First-principles data

When the Te + La system (two neutral atoms in free space) (lowest-lying state found, classical elastic scattering, repulsive part of the interaction, Te initially at rest, vs. La lab kinetic energy) is calculated with scalar-relativistic r²SCAN (remark: not checked against measurements), the Sn(E = 209 eV) is 668 eV Å², the Sn(E = 627 eV) is 1230 eV Å², the Sn(E = 2089 eV) is 2250 eV Å² and the Sn(E = 6266 eV) is 3570 eV Å².
When the K + Zn system (two neutral atoms in free space) (lowest electronic state found, unrestricted calculation) is calculated with scalar-relativistic r²SCAN, the net unpaired electron count at an internuclear distance of 3 Å is 1 and the net unpaired electron count at an internuclear distance of 3.25 Å is 1.
When the reaction O-H* + Ru(EtCp)2 → O-Ru(EtCp)* + EtCpH (Ru(EtCp)2 = bis(ethylcyclopentadienyl)ruthenium) at a full inhibitor layer of acetic acid (bound by AcOH + OH* → C2H3O2* + H2O; 6.7 per nm²), less one molecule per cell, on amorphous HfO₂ surface with an OH density of 6.7 nm⁻² (10 Pa gas pressure, 1.19 nm² cell) is calculated with transition-state theory on HSE06-D3(BJ)//r²SCAN+rVV10 (remark: not checked against measurements; a surface atom is drawn up, over an unknown barrier; one patch of a glass that a learned potential made; other bonds change too; with estimated vibrations), the Ea for desorption of the gaseous product (Arrhenius, 250 °C) is 0.87 eV and the log10 of the desorption rate constant of the gaseous product in s⁻¹ at 250 °C is 10.3.
When a Ga atom (neighbours O at 1.80, 1.82 and 1.86 Å; H at 1.69 Å; nearest metal Ga at 3.15 Å; 1.69 Å from the defect) at an O vacancy holding one H (charge -1; as H on metal; the missing O was bonded to 3 In and 1 Ga; nearest metals Zn at 1.4 Å, In at 1.8 Å, In at 2.3 Å, Ga at 3.0 Å and Ga at 3.5 Å) in InGaZnO₄ in a low-density amorphous state at 5.53 g/cm³ is calculated with DFT (r2SCAN) (remark: such values missed their lab check; a learned potential made the glass; metals trap two of the electrons, and in HSE06 such forms are almost never as stable as charge +1; includes a lasting rearrangement of the glass), the quadrupole interaction constant C_Q of the ⁷¹Ga nucleus is -20.3 MHz and the electric-field-gradient (EFG) asymmetry η is 0.76.
When the recoil ejection of O from the surface of fluorinated α-Al2O3(0001), with 15.3 bridging F per nm² (kick along the outward normal to the O atom, which has 4 O-Al bonds to the surface and lies 2.07 Å below the highest atom, 1.37 nm² cell at 0 K, one trajectory after a recoil of 23.24 eV) is calculated with r²SCAN molecular dynamics, the normal kinetic energy of the O atom at 58.33 fs is 0.86 eV, the normal kinetic energy of the O atom at 73.47 fs is 0.82 eV, the normal kinetic energy of the O atom at 91.91 fs is 0.78 eV and the normal kinetic energy of the O atom at 106.66 fs is 0.75 eV.
We ran DFT (r2SCAN) on an In atom (bonded to 5 O and 1 H; to 5 O without the defect; 2.13 Å from the defect) at an O vacancy holding two H (charge +2; as one H on metal and a hydroxyl; the missing O was bonded to 4 In; nearest metals In at 2.1 Å, In at 2.2 Å, In at 2.3 Å, In at 2.3 Å and In at 3.4 Å) in amorphous indium gallium zinc oxide with an atomic ratio of In:Ga:Zn = 10:1:1 (remark: not checked against measurements; a learned potential made the glass; without the cell's charged background, about 0.2 eV higher per unit of positive charge; with the core hole its sign may differ) and found that its ΔEB(In 1s, initial state) with respect to the pristine-film In average is 0.53 eV and its ΔEB(In 1s, initial state) with respect to the same site in the defect-free cell is 0.44 eV.
We ran rev-vdW-DF2 on solid Ni(hfac)2(thf)2 (molecular crystal, space group P42/mnm, Z = 2 in the primitive cell) (remark: this method missed its lab check on differences between like compounds; this functional's sublimation energies depend on the pseudopotentials) and found that its vibrationless sublimation energy Δ_subE at 0 K is 111.4 kJ mol⁻¹, its latent heat of sublimation at 298 K, estimated by subtracting 2RT from the static energy is 106.5 kJ mol⁻¹, its rigid-molecule static sublimation energy (in-crystal molecular geometry) is 153.5 kJ mol⁻¹ and its energy change on relaxing an isolated molecule from its crystal geometry is -42.1 kJ mol⁻¹.
We ran r²SCAN+rVV10 on the reaction B-N + H2O → B-OH + H-N of one molecule with one B-N bond in amorphous SiBCN (hydrogen content 8 at.%, cell composition Si₂₈B₂₄N₅₄C₈H₁₀) (at one 1.46 Å bond picked for a low transition state, with the attacked B bonded to 2 N and 1 C, and the leaving N to 1 B and 2 Si at angles of 109° and 114° to the bond, in the product) (remark: the glass is a bond-switching model; the attacked bond doesn't fully break) and found that its B–N distance (attacked atom to leaving atom) is 1.66 Å, its distance from the molecule-derived O to the attacked B site is 1.45 Å, its separation between the incoming molecule's O and the transferred H is 2.24 Å and its r(leaving N···transferred H) is 1.03 Å.
We ran HSE06 on r²SCAN geometries on an In atom (neighbours O at 2.15, 2.17, 2.18, 2.19 and 2.20 Å; nearest metal Ga at 3.06 Å; 4.1 Å from the defect) at an O vacancy (charge +1; the missing O was bonded to 1 In and 2 Ga; nearest metals In at 1.6 Å, Ga at 2.6 Å, Ga at 3.1 Å, Zn at 3.3 Å and Ga at 3.4 Å) in amorphous In-Ga-Zn oxide (In:Ga:Zn = 1:4:1) (remark: a learned potential made the glass; this form is never the stable one in HSE06) and found that its s-projected atomic spin population (PAW sphere) is 0.004 electrons, its atomic p spin population (PAW sphere) is 0.000 electrons and its d-projected spin population within the atomic PAW sphere is 0.001 electrons.
When the gas-phase reaction [GaH2(OH)]2 → 2 GaH2(OH) is calculated with ωB97M-V//PBE0-D3(BJ) (remark: not checked against measurements), the dissociation enthalpy at 298 K is 177.4 kJ mol⁻¹, the free energy change ΔG for the reaction at 298 K, 1 bar is 123 kJ mol⁻¹, the free energy change ΔG for the reaction at 500 K, 1 bar is 86 kJ mol⁻¹ and the free energy change ΔG for the reaction at 700 K, 1 bar is 50 kJ mol⁻¹.
When a Si₂Ge≡Si• defect at a HfO₂/SiO₂ dielectric on Si₀.₇₅Ge₀.₂₅(001) pseudomorphic to Si (0.5 Å into the Si0.75Ge0.25 from interface 1, the upper (001) face of Si0.75Ge0.25 against SiO2, Fermi level at the VBM of Si0.75Ge0.25, against H2 molecules) is calculated with hybrid DFT (HSE06) (remark: one site in one model; not checked against measurements), the ΔEf (q = +1) from the H-terminated site is 1.28 eV, the ΔEf (q = 0) from the H-terminated site is 1.20 eV and the ΔEf (q = -1) from the H-terminated site is 1.77 eV.
We ran r²SCAN+rVV10 on Al(OMe)3 adsorbed on α-cristobalite SiO2(101) with 4.9 single silanols per nm² (not dissociated, surface concentration 0.61E14 cm-2) and found that its E_def,surf is 0.41 eV, its adsorbate strain energy (distortion/interaction analysis) is 0.50 eV, its E_int between the deformed adsorbate and surface is -2.85 eV and its nonlocal dispersion contribution to the adsorption energy is -0.33 eV.
When the Mgᵢ defect in c-boron phosphide (defects of charge +2 at 1 × 10²⁰ cm⁻³, no scattering by free electrons or holes) is calculated with HSE06 (partly with r²SCAN force constants) + T-matrix and Boltzmann transport (remark: the same calculation in r2SCAN missed its lab check on dopants that give free carriers; from a small supercell, whose images affect the defect strongly), the thermal conductivity (lattice part, 200 K) is 440 W/m·K, the thermal conductivity (lattice part, 400 K) is 196 W/m·K and the thermal conductivity (lattice part, 600 K) is 136 W/m·K.
We ran ωB97M-V/SMD//B3LYP-D4 on the aqueous cleavage of the Si-O bond of Si(C3H7)(OH)2-OSiH3 (a cluster model of a low-k film or a silane's monolayer) by HF with H3O⁺ (3 extra explicit H2O, [preassociated etchant] = 1 M, associative mechanism) (remark: this method missed its lab check) and found that its ΔE_elec of the product complex vs. separated reactants is -62.4 kJ mol⁻¹.
When the reaction N-H* + SiH2(NEt2)2 → N-SiH2(NEt2)* + HNEt2 (SiH2(NEt2)2 = bis(diethylamino)silane) on amorphous Si3N4 with 4.3 NH2 and 4.3 NH per nm² (2.33 nm² cell) is calculated with HSE06-D3(BJ)//r²SCAN+rVV10 (remark: r2SCAN+rVV10 missed its lab check on barriers; its edge-sharing tetrahedra may be unusually reactive; one patch of a glass that a learned potential made; the slab has a lower form), the ΔE‡ (from the adsorbed state) is 1.34 eV and the ETS relative to the separated reactants is 0.33 eV.
We ran rev-vdW-DF2 on the bond-breaking step that turns adsorbed CH₃C(CH₂)OH into adsorbed CH₃C(CH)OH plus hydrogen adatom on Ni/Si-terminated NiSi(111) (remark: this method missed its lab check) and found that its activation barrier relative to the adsorbed reactant is 1.43 eV and its ETS relative to the gas-phase reactant is -0.32 eV.
We ran ωB97M-V//PBE0-D3(BJ) on the gas-phase reaction Al(C2H5)2(hfac) → AlH(C2H5)(hfac) + C2H4 (hfac: hexafluoroacetylacetonate) (remark: not checked against measurements) and found that its molar enthalpy of reaction at 298 K is 126.1 kJ mol⁻¹.
We ran HSE06 on r²SCAN geometries on an In atom (bonded to 5 O at 2.08 to 2.30 Å) in amorphous In-Zn oxide (In:Zn = 1:5) (defect-free, quenched sample 1) (remark: such values missed their lab check, which had only other elements; a learned potential made the glass) and found that its QCC C_Q for In-115 is 118 MHz.
When the gas-phase dissociative ionization e⁻ + Si(OMe)(OEt) → Si(OMe) + OEt⁺ (rearranged) + 2 e⁻ is calculated with ωB97M-V//ωB97X-D3(BJ) (remark: not checked against measurements), the thermochemical threshold at 0 K is 11.05 eV.
We ran r²SCAN ΔSCF on an O atom (of a hydroxyl; neighbours Ga at 1.92 Å (which has 4 O), Zn at 2.01 Å (4 O); H at 0.985 Å; 0.99 Å from the defect) at interstitial H (charge -1; as a hydroxyl; nearest metals Ga at 2.4 Å, Zn at 2.5 Å, Zn at 2.5 Å, Zn at 2.6 Å and Zn at 3.0 Å) in amorphous Ga-Zn oxide (Ga:Zn = 1:5) (remark: a learned potential made the glass; it may ionize in a larger cell; metals trap two of the electrons, and in HSE06 such forms are almost never as stable as charge +1; includes a lasting rearrangement of the glass; without the cell's charged background, about 0.2 eV higher per unit of positive charge) and found that its EB(O 1s) − ⟨EB(O 1s, defect-free film)⟩ is 0.81 eV.
When an ordered alloy with In on 1 of 8 Al sites in AlN [P63mc] (wurtzite structure, neutral Al7InN8 cell of symmetry P3m1, in shear on (10-10) along [-12-10], other stresses relaxed) is calculated with DFT (r2SCAN), the elastic strain energy per atom at a shear strain of 1.4% is 0.8 meV/atom, the elastic strain energy per atom at a shear strain of 3.5% is 5.0 meV/atom, the elastic strain energy per atom at a shear strain of 7% is 19.7 meV/atom, the elastic strain energy per atom at a shear strain of 10.5% is 43.4 meV/atom, the elastic strain energy per atom at a shear strain of 14% is 74.9 meV/atom and the elastic strain energy per atom at a shear strain of 17.5% is 112.5 meV/atom.
When the gas-phase dissociative electron attachment e⁻ + HOBr → OH⁻ + Br is calculated with CCSD(T)//ωB97X-D3(BJ) (remark: not checked against measurements), the thermochemical threshold at 0 K is 0.29 eV.
When a surface Ru atom (bonded to 9 Ru, and to N of the adsorbate; 0.1 Å above the adsorbate-free surface's top heavy atom) beside the adsorbed product of the step NH3 → NH2* + H* (NH3 dissociates at a bond to H) on adsorbate-free Ru(0001) (areal coverage of 0.99 per square nanometer) is calculated with r²SCAN on r²SCAN+rVV10 geometries (remark: the product may have lower forms), the ground-state partial charge on Ru from Bader analysis is 0.14 e and the net Bader charge of the core-ionized ruthenium atom, core-hole charge included is -0.15 e.
When vacancy-assisted nickel migration in tungsten carbide [No. 187] (on the C sublattice, in a pair with one C vacancy) is calculated with HSE06 on r²SCAN geometries (remark: not checked against measurements; a hybrid on so coarse a k-mesh is unreliable in a metal; activation energies built on it missed their lab check), the Em in the (001) plane is 3.03 eV.
We ran r²SCAN+rVV10 on the etch step (*Ge)2SiF2 + F2(g) → (*Ge)SiF3 + *GeF (F2 breaking the Si-Ge back bond; once the site has reacted with 1 F2; Ge in place of three of the site's Si neighbours) on Si(100)-(2×1), with one F on each dimer atom (1.18 nm² cell) (remark: not checked against measurements) and found that its ΔE_rxn (separated reactants → product, most favourable site found) is -7.23 eV.
When an O atom (bonded to 1 In and 3 Zn; 3.04 Å from the defect) at an O vacancy (charge 0; the missing O was bonded to 4 Zn; nearest metals Zn at 1.7 Å, Zn at 1.8 Å, Zn at 2.0 Å, Zn at 2.1 Å and Zn at 2.8 Å) in amorphous indium gallium zinc oxide with an atomic ratio of In:Ga:Zn = 1:1:4 is calculated with HSE06 on r²SCAN geometries (remark: such values missed their lab check; a learned potential made the glass), the C_Q (e²qQ/h) of ¹⁷O is -3.92 MHz.
When the Cl_S defect in 1T-hafnium disulfide [No. 164] (under the most favourable growth conditions for the dopant, Δμ_Cl = -2.28 eV and Δμ_S = -1.85 eV relative to the elemental phases) is calculated with r²SCAN+rVV10 with HSE06 band edges (remark: not checked against measurements), the formation energy (charge +1, Fermi level at VBM) is -1.38 eV and the formation energy (EF = Eg/2) is -0.45 eV.
We ran PBEsol on r²SCAN geometries on vacancy-assisted molybdenum migration in nickel monoaluminide [No. 221] (on the Al sublattice, in a pair with one Al vacancy) (remark: not checked against measurements) and found that its solute–vacancy binding enthalpy at 0 K (positive when the pair is bound) is 0.32 eV.
When the gas-phase reaction Al(CH3CH(CH3)O)(CH3)2 + HOSiH2OSiH2OH → Al(OSiH2OSiH2OH)(CH3CH(CH3)O)(CH3) + CH4 (path: direct proton transfer from the second OH; second reactant: a molecular model of a pair of neighbouring silanols; surface modeled: silica) is calculated with transition-state theory with Eckart tunneling on r²SCAN-D4//ωB97X-D3(BJ) (remark: not checked against measurements; overstated, as the saddle lies below the reactants), the common logarithm of the high-pressure limiting rate coefficient in cm³ molecule⁻¹ s⁻¹ at 100 °C is -9.6, the common logarithm of the high-pressure limiting rate coefficient in cm³ molecule⁻¹ s⁻¹ at 200 °C is -10.8, the common logarithm of the high-pressure limiting rate coefficient in cm³ molecule⁻¹ s⁻¹ at 300 °C is -11.9 and the common logarithm of the high-pressure limiting rate coefficient in cm³ molecule⁻¹ s⁻¹ at 400 °C is -12.7.
We ran HSE06 on r²SCAN geometries (VASP) on Se_Sb at the (111) intrinsic stacking fault in aluminum antimonide [No. 216] (charge q = +1, vs. the same site in the bulk on the polar fault's lower-energy side) (remark: not checked against measurements; uncertain by about 0.005 eV from the potential step across the fault) and found that its site energy at 0.5 Å from the fault center toward the anion face (hexagonal stacking) is 0.003 eV and its E_seg (hexagonal stacking, 3.1 Å from the fault midplane toward the cation face) is 0.001 eV.
When the step along [1-11] on the (110) surface of MoSi2 (C11b structure, unreconstructed, one layer high, from the vicinal (3 2 -1) surface with terraces 9.8 Å wide, second lowest-energy edge termination in PBEsol at midway chemical potentials, whose least coordinated atom is Si with 5 neighbours, with 1 more Si atom per period than the crystal and its terraces would have) is calculated with DFT (PBEsol) (remark: such dipoles came out smaller than the few measured ones), the step dipole moment per repeat unit (positive when it reduces the work function) is -0.578 D.
When a 4-atom Ir cluster on Co(0001) (lowest flat-lying form) is calculated with RPBE, the smallest Ir-Ir separation within the cluster is 2.48 Å, the shortest bond length to surface Co is 2.44 Å, the net Bader charge of the cluster is -1.01 e, the Σm_Hirshfeld over the cluster atoms (spin only) is 3.4 Bohr magnetons and the metal–support adhesion energy of the whole cluster, with the free cluster held in its adsorbed shape (positive if bound) is 9.54 eV.